DFT results

According to r2SCAN, interstitial F at the coincidence interface of B20 CoSi(001) with TiN(001) (0.77 nm² of interface per solute atom, surface cell ratio 4:9, relative rotation 0°, residual TiN strain -2.4% / -2.4%) (remark: not checked against measurements; an idealized interface, with no sites tried inside the TiN; r2SCAN probably overstates its magnetism; may not be fully relaxed; the host has moments that may be an artifact; the interface was relaxed in a higher electronic state) has a free-surface segregation energy from an interstitial site in bulk CoSi (negative if bound) (solute on the CoSi fracture surface) of -6.44 eV.